At the hybrid DFT (HSE06) level, monoclinic VNa3Br6 (No. 5) (remark: doubtful) shows a theoretical widest gap near the Fermi level of 2.735 eV.
At the DFT (PBEsol) level, monoclinic In2AuBa8(001) surface (No. 12) (15.1 Å film) shows a density of states within about 0.2 eV of the Fermi level of 1.212 states/eV per atom.
According to LAK, trigonal Yb6O6Se2S (No. 162) has an onset of strong absorption (10 per μm) of 4.857 eV, a reflectance at 589 nm of 14.93 %, a refractive index at 589 nm of 2.260, an extinction coefficient at 589 nm of 0.000, a refractive index at 193 nm of 2.894 and an extinction coefficient at 193 nm of 0.837.
At the hybrid DFT (HSE06) level, cubic FeRuZrSc(110) surface (No. 216) (6.7 Å film) shows a net moment of 0.45 μB/atom.
According to r²SCAN+D3(BJ)-ATM, Lu_Ti in ramsdellite TiO2 (1 in 8) has a theoretical gap between filled and empty levels of 0.725 eV.
At the DFT (LDA) level, Cd_Re in cubic ReSTe (No. 216) (1 in 16) (remark: doubtful: it includes the strain energy of another functional's geometry) shows a substitution energy of 2.35 eV.
At the PET-OMat-S (machine-learned potential) level, tetragonal CuAgSc4 (No. 123) shows a shear modulus (Hill average) of 28.68 GPa, a Young's modulus (Hill average) of 75.11 GPa, an elastic constant C11 of 95.10 GPa, an elastic constant C12 of 42.80 GPa, an elastic constant C13 of 57.47 GPa and an elastic constant C33 of 86.38 GPa.
At the r²SCAN+D3(BJ) level, S_O in hexagonal NaO (No. 194) (1 in 16) shows a substitution energy of 0.72 eV.